DFT results

At the r2SCAN+rVV10 level, an isolated slab with 8 metal-atom layers built from bulk ferroelectric Pca21 ZrO2 in the (011) orientation (polar axis c, with 2 H2O taken up on each face per 38 Å² cell) (remark: not checked against measurements; it may have no barrier to the lower form; only metastable) shows a mean d(M–O_2c) at the P⁻ surface of 2.05 angstrom, a Bader charge averaged over O atoms bound to 2 cations on the face with negative polarization charge of -1.29 e, a mean d(M–O_3c) at the P⁻ surface of 2.10 angstrom, a Bader charge averaged over O atoms bound to 3 cations on the face with negative polarization charge of -1.29 e, a mean M–(μ_1-OH) distance on the P− side of 2.06 angstrom and an average QTAIM charge of OH with 1 cation neighbor at the surface with negative polarization charge of -0.68 e.

At the r2SCAN+rVV10 level, an isolated slab with 8 metal-atom layers built from bulk ferroelectric Pca21 Hf0.5Zr0.5O2 in the (011) orientation (polar axis c, Hf and Zr in alternate planes, with 1 × (OH⁻ added on the positive face and H⁺ added on the negative face) per 37 Å² cell) (remark: not checked against measurements) shows a mean d(M–O_2c) at the P⁻ surface of 2.06 angstrom, a Bader charge averaged over O atoms bound to 2 cations on the face with negative polarization charge of -1.31 e, a mean d(M–O_3c) at the P⁻ surface of 2.12 angstrom, a Bader charge averaged over O atoms bound to 3 cations on the face with negative polarization charge of -1.31 e, a d_avg(OH–cation) for 2-fold coordination at the negative polar surface of 2.21 angstrom and a ⟨q_Bader⟩ for OH coordinated by 2 cations on the negative polar face of -0.72 e.

At the r2SCAN+rVV10 level, an isolated slab with 4 metal-atom layers built from bulk ferroelectric Pca21 HfO2 in the (011) orientation (polar axis c, 1×2 cell, with 1 × (O²⁻ added on the positive face and O²⁻ taken off on the negative face) per 74 Å² cell, faces named by its polarization as cut) (remark: not checked against measurements; the film left that phase as it relaxed, and what it became depends on the search) shows an average metal–oxygen bond distance for O bonded to 2 cations at the positively poled surface of 1.99 angstrom, an average Bader charge on O atoms bonded to 2 cations at the positively polarized surface of -1.23 e, an average metal–oxygen bond distance for O bonded to 3 cations at the positively poled surface of 2.11 angstrom and an average Bader charge on O atoms bonded to 3 cations at the positively polarized surface of -1.29 e.